DFT results

LaY4Ta2O12 (Cm) by HSE → energy of mixing from La5Ta2O12 and Y5Ta2O12 in the C2/m structure 16.53 meV/atom